First-principles data

Formula	Symmetry	Functional	Formation energy [eV/atom]
Ti4WRu3	P4/mmm, no. 123	DFT-HSE06	-0.73